Computed values

formula & space group & theory & result \\
\hline
tetragonal Sb1 Zn1 Zr4 & P4/mcc, tetragonal & DFT-r2SCAN & ε$_{2}$^inter(3 eV) 13; ε$_{2}$^inter(5 eV) 8.6 \\
YHfAl & P4/nmm & DFT-r2SCAN & ε$_{2}$^inter(0.5 eV) 61; ε$_{2}$^inter(0.75 eV) 30; ε$_{2}$^inter(1 eV) 32; ε$_{2}$^inter(1.25 eV) 31; ε$_{2}$^inter(1.5 eV) 27; ε$_{2}$^inter(2 eV) 14 \\